Calculated properties

Be₂HfMg₃B₂₆ (P1̄, triclinic) by r²SCAN+rVV10 => G 162 GPa, Young's modulus E 374 GPa
Nb₇Ta₉C₁₂N₆ (P3̄1m, trigonal), (0001)-oriented surface by r2SCAN => surface energy σ 1.23 J/m²
Ta₂Ti₄Sr₄NaKN₁₂ (P4/nmm, tetragonal) by r2SCAN => crystal density 5.24 g/cc, energy relative to competing phases 38 meV per atom, energy of cohesion 5.63 eV/atom
monoclinic GaInO₃ by r2SCAN => K0 153 GPa
Mg₃Rb₃H₂Br₇ (Cmcm, orthorhombic) by HSE06 => calculated bandgap 5.18 eV
Ir₂FeLa₂ (Cmce, orthorhombic) by r2SCAN => V/N 21.8 Å3/atom
Sc₂AuLi₂O₄Cl (R3̄m, rhombohedral) by HSE06 => calculated bandgap 3.24 eV
GaMgGeN₃ (P3m1, trigonal) by r2SCAN => crystal density 4.96 g/cc, energy relative to competing phases 64 meV per atom, energy of cohesion 4.44 eV/atom
Co₂P (Fm3̄m, cubic) by r2SCAN => K0 244 GPa
BaO (Cmcm, orthorhombic) by HSE06+D3 => formation enthalpy -2.62 eV/atom; vs measured: BaO (cubic, Fm-3m): formation enthalpy = -558.1 kJ/mol (293 K)
Mg₄CuO₅ (C2/m, monoclinic) by r²SCAN+U => K0 166 GPa
SnSi₂P₃ (P4/m, tetragonal) by r2SCAN => magnetic moment 0.00 μB/atom